Computed values

MS-B86bl gives tetragonal RbK2WS4 [I-42m, No. 121] an E_f of -0.9 eV atom⁻¹. hybrid DFT (HSE06) gives MnSi [Pm-3m] (remark: doubtful: it includes the strain energy of another functional's geometry) an E_f of 0.6 eV atom⁻¹. When MnSi (P213) is measured, the formation enthalpy is -58.62 kJ/mol, or -0.30375 eV/atom. MACE-MPA-0 (machine-learned potential) gives tetragonal Co2IrSi3 [P4/mmm, No. 123] an E_f of -0.4 eV atom⁻¹. DFT (r2SCAN) gives tetragonal LiAgGa2S4 [I-4, No. 82] an E_f of -0.9 eV atom⁻¹. DFT-PBEsol gives tetragonal NiPt2Pd [P4/mmm, No. 123] an E_f of -0.1 eV atom⁻¹. hybrid DFT (HSE06) gives LaZn2Ge2 [P-3m1] an E_f of -0.4 eV atom⁻¹. GAM predicts that Al5P2AsSb2 [I-4m2] has an E_f of 0.3 eV atom⁻¹. DFT-PBEsol predicts that hexagonal TiNiSb [P63mc, No. 186] has an E_f of -0.5 eV atom⁻¹. PET-OMat-S (machine-learned potential) predicts that FeB-type hafnium monosilicide has an E_f of -0.8 eV atom⁻¹. In the lab, HfSi (Pnma) shows a formation enthalpy of -34 kcal/mol (298 K, listed as formation energy). DFT (r2SCAN) gives ThCr2Si2-type SmIr2Si2 an E_f of -1.1 eV atom⁻¹. DFT-PBEsol gives cubic Ti6PtPd [Pm-3, No. 200] an E_f of -0.5 eV atom⁻¹. BEEF-vdW gives trigonal Hf2CN4 [P-3m1, No. 164] an E_f of -1.1 eV atom⁻¹. DFT (LDA) gives rhombohedral Bi6O8S [R-3, No. 148] an E_f of -1.1 eV atom⁻¹. hybrid DFT (HSE06) predicts that cubic PdV [Pm-3m, No. 221] has an E_f of -0.3 eV atom⁻¹. DFT-PBEsol predicts that tetragonal NbMoRu [P4/nmm, No. 129] has an E_f of -0.1 eV atom⁻¹. r2SCAN+rVV10 gives Mo3As2P [P-62c] an E_f of -0.4 eV atom⁻¹.